Computed values

Crystal & Space group & Theory & Remark & Alloy formation enthalpy from the P63/mmc parent compounds CrS2 and CrSe2 [meV/atom] \\
\hline
Cr4Se5S3 & Cm, #8 & HSE06 & doubtful: it includes the strain energy of another functional's geometry & 0.215 \\
Cr4SeS7 & Cm, #8 & HSEsol & doubtful: it includes the strain energy of another functional's geometry & 1.912 \\